NiCdO4 (space group Imma)
functional: PET-OMAD-S (machine-learned potential)
remark: without LO-TO splitting
highest zone-center phonon frequency: 846 cm-1

B2 CoGa (space group Pm-3m)
functional: DFT (PBE)
remark: without LO-TO splitting
highest zone-center phonon frequency: 229 cm-1

GeSi₂ (space group Imma, #74), P = 1.5 GPa
functional: DFT-LDA
remark: without LO-TO splitting
highest zone-center phonon frequency: 515 cm-1

NaSn₂ (space group Fd3̄m, #227)
functional: SevenNet-0 (machine-learned potential)
remark: without LO-TO splitting
highest zone-center phonon frequency: 175 cm-1

VH (space group Fm3̄m, #225), cell parameters taken from CoH
functional: DFT (PBEsol)
remark: without LO-TO splitting
highest zone-center phonon frequency: 1400 cm-1

Au₃Fe (space group C2/m, #12)
functional: EAM (force field)
remark: without LO-TO splitting
highest zone-center phonon frequency: 185 cm-1

Mg₃Cd₃S₅Se (space group P3m1, #156)
functional: DFT (PBE)
remark: without LO-TO splitting
highest zone-center phonon frequency: 367 cm-1

Co₃PtSi₄ (space group R3, #146)
functional: PET-OMat-S (machine-learned potential)
remark: without LO-TO splitting
highest zone-center phonon frequency: 393 cm-1

ordered Hf₀.₅Ti₀.₅O₂ (space group P4̄m2, #115)
functional: DFT (PBEsol)
remark: without LO-TO splitting
highest zone-center phonon frequency: 691 cm-1

Ni₂AgGe (space group Fm3̄m, #225)
functional: DFT (PBEsol)
remark: without LO-TO splitting
highest zone-center phonon frequency: 226 cm-1

ordered BaCd₀.₅Hg₀.₅S₂ (space group Pmn2₁, #31)
functional: MACE-MPA-0 (machine-learned potential)
remark: without LO-TO splitting
highest zone-center phonon frequency: 313 cm-1

GaBCO, sheet, on the lattice of AlBCO
functional: SevenNet-l3i5 (machine-learned potential)
remark: without LO-TO splitting
highest zone-center phonon frequency: 1059 cm-1